DFT results

crystal & symmetry & functional & volume [Å³ per atom] \\
\hline
BCuHg$_{2}$Se$_{4}$ & C2 & DFT-r2SCAN & 22.5 \\
MgZnZr$_{4}$ & P4/mmm & DFT-PBEsol & 20.8 \\
GeILa & P$\bar{3}$m1 & r2SCAN+D3(BJ)-ATM+SOC & 32.7 \\
La2BiSbO8 & C2 & DFT-r2SCAN & 14.4 \\
Ge$_{4}$NiPd$_{3}$Pt$_{4}$ & I$\bar{4}$2m & PET-OMat-S (machine-learned potential) & 15.4 \\
La5Cu4Zn & P4/mmm & PET-OMat-S (machine-learned potential) & 24.9 \\
Ge$_{2}$Se$_{2}$SnTe & Cmc2$_{1}$ & DFT-HSE06 & 28.6 \\
Fe$_{2}$MnNi$_{2}$ & R$\bar{3}$m & MEAM (force field) & 11.6 \\
AlFeRuTa & F$\bar{4}$3m & DFT-r2SCAN & 13.7 \\
In6AlGaSb8 & Amm2 & PBEsol+D3 & 33.0 \\
Co$_{3}$MoW$_{2}$ & Pmm2 & PET-OMat-S (machine-learned potential) & 13.3 \\
CdHg$_{5}$Te$_{6}$ & P31m & Stillinger-Weber (force field) & 33.7 \\
Ag$_{3}$AuY$_{2}$ & P4mm & DFT-PBEsol & 20.4 \\
Fe4CoPd2Ni & P4mm & PET-OMat-S (machine-learned potential) & 12.6 \\
MoNb$_{2}$Ti & Fm$\bar{3}$m & PET-OMAD-S (machine-learned potential) & 16.4 \\
FeGeTa & Pnma & DFT-PBEsol & 13.8 \\